Crystal	Case	Theory	Remark	Energy barrier for permeation from the gas phase to the highest saddle point on the most favourable path through the glass [eV]	Ea for diffusion (highest transition state on the easiest route through the glass vs. the most stable site) [eV]
amorphous SiO2	one Ar atom, at one cell's bottleneck, in a ring of 9 Si and 9 O atoms, centred 2.18 Å from the nearest atom of the undisturbed glass, closest contact Ar to O 2.61 Å	r2SCAN on r2SCAN+rVV10 geometries	not checked against measurements; a learned potential made the glass	1.39	1.49